- 4H-SiC, Cl at the C position neighboring Ga at the Si position (ClC–GaSi), 4H polytype, charge +1, spin 1/2, on the hexagonal site of C and the hexagonal site of Si, about Cs symmetry, nucleus: Si with 3 C at 1.83 Å, 1 Cl at 2.47 Å and 3 Si at 2.62 to 2.63 Å, with the most spin: r2SCAN on HSE06 geometries (remark: the isotropic part lacks core polarization) ²⁹Si Fermi contact term -131 MHz, ²⁹Si anisotropic hyperfine parameter b (with A∥ = a + 2b) -44.9 MHz
- TaN/Al0.86B0.14N/TaN stack in short circuit ((0001)-oriented wurtzite film, N-terminated (111) electrodes), 8 cation planes thick, ordered alloy with zigzag chains of the rarer cation, rock-salt TaN strained to fit the film, single domain: r2SCAN+rVV10 (remark: the same calculation in HSE06 missed its lab check; an electrode reconstructed; an interface reacted) electron barrier height for polarization directed away from the interface 3.25 eV, E_C − E_F at the interface that the polarisation points towards 3.97 eV, hole Schottky barrier height with polarization pointing away from the interface 1.93 eV, Φ_p (P pointing toward the interface) 1.21 eV